Crystal  Space group  Case  Theory  Remark  Result
amorphous InZnO_x (In/Zn = 1/5)  -  O atom (bonded to 1 In and 3 Zn; 3.59 Å from the defect) at an O vacancy holding one H (charge +1; as H on metal; the missing O was bonded to 4 Zn; nearest metals Zn at 1.9 Å, Zn at 2.0 Å, Zn at 2.1 Å, Zn at 3.1 Å and Zn at 3.1 Å)  LAK on r²SCAN geometries  such values missed their lab check; a learned potential made the glass; the sign means little, as η is near 1  ¹⁷O quadrupolar coupling constant C_Q -1.84 MHz
clean β-Ga₂O₃(010) surface  -  band of the antisymmetric Si-C stretch of CH3 bonded to Si (mixed with the rock of CH3 bonded to Si; one mode per cell) at the reacting site after the step SiMe3(NMe2) → SiMe3* + NMe2*, 1.4 nm² surface cell  r²SCAN+rVV10  the product may have lower forms  average length of the bonds undergoing the stretching vibration 1.867 Å; Cartesian harmonic force constant k coupling the two atoms along their bond 14.7 eV/Å²; portion of the band attributable to the stated motion 59 %
low-density a-InGaZnO₄ (ρ = 5.53 g/cm³)  -  O atom (neighbours Zn at 1.88 Å (which has 3 O), Zn at 1.93 Å (4 O), In at 2.01 Å (4 O); 3.39 Å from the defect) at an O vacancy (charge +2; the missing O was bonded to 2 In and 1 Zn; nearest metals Zn at 2.8 Å, In at 2.9 Å, Zn at 3.2 Å, In at 3.3 Å and Ga at 3.6 Å), spectral broadening 1 eV, measured ZnO peak used as the energy calibration standard  r²SCAN with a full core hole  such values missed their lab check; a learned potential made the glass  O K-edge onset energy (σ = 0.25 Mb) 531.15 eV; O K-edge XAS intensity-weighted average energy (IWAE, 528–548 eV) 538.62 eV; E_peak (O K-edge XAS, peak 1 of 3) 534.0 eV; energy of the 2nd of 3 peaks in the O K-edge XANES 537.1 eV; O K-edge absorption peak energy (3rd of 3 peaks) 541.1 eV
vacant N site near the boundary between SiO₂ and GaN(11̄00)  -  0.5 Å into GaN from interface no. 1, site having 3 Ga and 1 Si atoms as bonding partners  HSE  one site in one model; this method missed its lab check  isotropic 69Ga hyperfine parameter at the most spin-polarized atom in charge state +2 1660.1 MHz
hexagonal titanium silicocarbide (Ti₃SiC₂)  P6₃/mmc  Zn interstitial defect  r²SCAN  -  Bader charge on Zn -0.67 e; μ(Zn) 0 μ_B; relaxation volume ΔV_rel 11.6 Å^3; shortest zinc-silicon distance 2.30 Å; shortest zinc-titanium distance 2.71 Å
HF₂⁻-mediated Ti–O bond scission in the TiO₂ model cluster Ti(OH)₃-OTi(OH)₃ in water  -  +1 explicit H₂O, etchant 1 mol/L, metal coordinates the incoming group first  LC-ωPBE-D3(BJ)/SMD//B3LYP-D4  this method missed its lab check; includes the metal's uptake of water; the metal may hold too few waters; with so few waters the separated reactants lie too high, so the etchant seems too reactive; forms with a further bridge, which can be much lower, were left out  free energy of the product complex with respect to the isolated reactants at 25 °C -23.5 kJ mol⁻¹
single Pd adatom at a densely packed step edge of Al(100)  -  -  transition-state theory on r²SCAN+rVV10  this method missed its lab check on barriers  single-path rate of terrace migration by hopping at 25 °C 9.1e-08 s⁻¹; single-path rate of terrace migration by hopping at 100 °C 0.00077 s⁻¹; single-path rate of terrace migration by hopping at 250 °C 23 s⁻¹; single-path rate of terrace migration by hopping at 400 °C 7000 s⁻¹
amorphous 1:4:1 indium-gallium-zinc oxide  -  O atom (bonded to 1 In and 2 Ga; 3.22 Å from the defect) at interstitial H (charge +1; as a hydroxyl; nearest metals Ga at 2.4 Å, Zn at 2.5 Å, In at 2.6 Å, In at 2.8 Å and Zn at 3.4 Å)  HSE06 on r²SCAN geometries  such values missed their lab check; a learned potential made the glass  ¹⁷O quadrupolar coupling constant C_Q 6.72 MHz
product complex of the gas-phase protolysis Pt(CH2CHCH2)2 + CH3C(O)OH → Pt(CH2CHCH2)(CH3C(O)O) + CH3CHCH2  -  2S+1 = 1  r²SCAN-D4//ωB97X-D3(BJ)  not checked against measurements  relative enthalpy at 298 K (vs. separated reactants) -63.2 kJ mol⁻¹
the transition state of the gas-phase abstraction Ta(CH3O)5 + O → Ta(CH3O)4(HCHO) + OH  -  triplet path  ωB97X-D3(BJ)  -  length of the breaking C–H bond 1.20 Å; Mayer bond order of the breaking C–H bond 0.72; incipient O–H bond distance 1.43 Å; Mayer bond order of the forming O-H bond 0.27
TiO₂:Zn,H (rutile, 1 Zn_Ti + 2 H_i in 16 f.u.)  -  lowest-energy arrangement among those sampled, no residual stress, space group P1̄, a ≤ b on the ideal rutile lattice, single domain, 0 K, constant-strain conditions  r²SCAN+rVV10 with PBEsol's Born charges and ε∞  this method missed its lab check; the rutile cell can't hold a distortion that may lower it; functionals disagree over twofold along one direction; functionals disagree on whether it's polar; undoped rutile TiO2 comes out much too soft  mean static dielectric constant ε_0 207; total (electronic + ionic) dielectric constant along a 117; total (electronic + ionic) dielectric constant along b 146; c-axis static κ 359
polar Pca2₁ phase of ZrO₂ with 6.25 cat.% Er and compensating vacancies on 1.56% of O sites  -  (001) epitaxial film, -2% biaxial strain, alloy modeled by one Zr₃₀Er₂O₆₃ SQS, polarization reversal of 32 formula units along the lowest path found without constraints  HSE06 on r²SCAN+rVV10 geometries  not checked against measurements  ferroelectric switching barrier 24.6 meV per formula unit
cubic SrTiO3  Pm-3m  Nb on Sr's site, with the pure elements as reservoirs  HSE  a hybrid suits this metal reservoir poorly; not checked against measurements  formation energy (E_F = E_g/2) -0.11 eV; preferred defect charge q with the electron chemical potential at mid-gap 3 e; ΔE_f(q = +3) with the Fermi energy at the VBM -5.10 eV; ΔE_f(q = +2) with the Fermi energy at the VBM -2.34 eV; ΔE_f(q = +1) with the Fermi energy at the VBM 0.97 eV
TiO₂(001) (anatase, hydroxylated, terminal OH at 4.7 nm⁻²)  -  Ti atom (in Br3Ti; bonded to 3 Br, and to 2 O of the surface) of the adsorbed product of the step O-H* + TiBr4 → O-TiBr3* + HBr, adsorbed at an areal density of 0.78/nm²  r²SCAN+rVV10  the real surface's full reconstruction is left out; the product may have lower forms  smallest bonded Ti–Br distance 2.36 Å; d_max(Ti–Br) 2.49 Å; length of the shortest bond from titanium to surface oxygen 1.80 Å; longest adsorbate–surface Ti–O bond 2.09 Å; vertical distance above the highest heavy atom of the adsorbate-free surface 1.2 Å
single In adatom on Si(100)-(2×1), with one OH and one H on each dimer, and every OH on the same side of the row  -  -  transition-state theory on PBEsol with r²SCAN+rVV10's prefactor  the same calculation in r2SCAN+rVV10 missed its lab check on barriers  hopping rate per path in the second easiest direction at 25 °C 140 s⁻¹; hopping rate per path in the second easiest direction at 100 °C 14000 s⁻¹; hopping rate per path in the second easiest direction at 250 °C 2.6e+06 s⁻¹; hopping rate per path in the second easiest direction at 400 °C 4.8e+07 s⁻¹
free sheet of graphene  -  one impact of a neutral 25 eV Ar atom, incident along the normal, aimed at a point 0.1 Å from the middle of the widest gap between the top atoms, on a line that passes 1.32 Å from C at the top and 1.36 Å from C at the top, slab at 0 K, depths below the host's highest atom, negative above it  r²SCAN molecular dynamics  one trajectory, not a mean  projectile depth at 71.4 fs -1.80 Å
β-Si3N4(0001) with 6.0 NH2 and 6.0 NH per nm²  -  band of the rock of CH3 bonded to O (4 modes per cell) at the reacting site after the step N-H* + SiPh(OMe)3 → N-SiPh(OMe)2* + MeOH, 1.5 nm² cell  r²SCAN+rVV10  not checked against measurements; the product may have lower forms  IR band intensity per simulation cell (electric field along the surface normal) 8.2 km/mol
gas-phase formation of PtClF₅ and HF from PtF₆ and HCl by protonolysis  -  -  PBE0-D3(BJ)//ωB97X-D3(BJ)  the same calculation in ωB97M-V missed its lab check on activation energies; strong spin-orbit coupling is left out  enthalpy of the activated complex at 298 K relative to the separated-reactant asymptote (triplet route, elementary step 1 of 2) -15.5 kJ mol⁻¹
AlH(CH₃)₂* → Al(CH₃)₂* + H* on Al₃Sc(111) (Al/Sc-terminated) with 2.5 nm⁻² of preadsorbed acetylacetonate  -  2.03 nm² cell, acac: acetylacetonate  r²SCAN+rVV10//rev-vdW-DF2  the same calculation in rev-vdW-DF2 missed its lab check on clean surfaces' barriers; the layer rearranges into a higher form than its reference, and a lower one may exist  E_a from the adsorbed reactant 0.22 eV; reverse activation energy relative to the separately adsorbed products 1.04 eV; saddle-point energy with respect to the gaseous reactant -1.04 eV
gaseous ZnMe(NHtBu)  -  name: (tert-butylamido)(methyl)zinc  binary-encounter-Bethe (BEB) theory on G0W0 levels//ωB97X-D3(BJ)  not checked against measurements  total cross section for ionization by electron impact at 70 eV 20.3 Å²; total cross section for ionization by electron impact at 100 eV 20.0 Å²; total cross section for ionization by electron impact at 200 eV 16.4 Å²; total cross section for ionization by electron impact at 500 eV 10.1 Å²; total cross section for ionization by electron impact at 1000 eV 6.26 Å²
O_i point defect near the interface of a-HfO₂ on a-In₃GaZn₂O₈  -  site 4.3 Å deep on the a-In₃GaZn₂O₈ side of interface 2, coordination 1 In + 2 O for q = +2, 3 In + 1 Zn for q = -2  TASK  one site in one model; a metastable level in HSE06; the glass itself may hold the carrier; includes a wider rearrangement of the stack; not converged with the cell's size; the same calculation in HSE06 missed its lab check  (0/-1) charge transition level above the a-In₃GaZn₂O₈ VBM 0.64 eV; (-1/-2) charge transition level above the a-In₃GaZn₂O₈ VBM 0.11 eV
4H-silicon carbide  -  complex formed by a vanadium dopant on a Si site and a Cl dopant on a C site, 4H polytype, charge 0, spin 1, on the quasi-cubic site of C and the quasi-cubic site of Si, about Cs symmetry, nucleus: Si with 4 C at 1.85 to 1.93 Å, 2.7 Å from the atom with the most spin  DD-PBE0 on HSE06 geometries  -  net spin within the atom's Voronoi cell 0.019 electrons
splitting of an adsorbed O₂ molecule into 2 O adatoms on Cl-precovered Rh(211), Cl coverage 5.6 nm⁻²  -  supercell area of 1.07 nm²  harmonic transition-state theory on RPBE//rev-vdW-DF2  the saddle is mainly another motion than the bond's breaking  log10(k_rev/s⁻¹) at 300 °C, per site at unit coverages -2.0
amorphous InGaO_x (In/Ga = 2/1)  -  In atom (bonded to 5 O; to 4 O without the defect; 3.37 Å from the defect) at interstitial H (charge -1; as H on metal; nearest metals In at 1.7 Å, In at 2.7 Å, In at 2.9 Å, In at 3.3 Å and In at 3.4 Å)  r²SCAN  not checked against measurements; a learned potential made the glass; usually not the lowest form at this charge; includes a lasting rearrangement of the glass; without the cell's charged background, about 0.2 eV higher per unit of positive charge; with the core hole its sign may differ  initial-state In 1s core-level binding energy shift relative to the In average in the defect-free film 0.03 eV; initial-state contribution to the In 1s binding energy shift, referenced to the same atom with no defect present -0.06 eV